r²SCAN+rVV10 run on C14H20CaO2 (space group Fdd2) finished: absolute value of the nuclear quadrupole coupling constant of oxygen = 11.7 MHz, O NQR frequency ν_NQR (highest line) = 3.19 MHz